formula; space group; functional; result
tetragonal Ga2 La1 Pd1 Si1; I4mm; HSE06; calculated E_gap 0.00 eV
LaSb2O4Cl; P4/mmm; PBEsol; bulk modulus K 79 GPa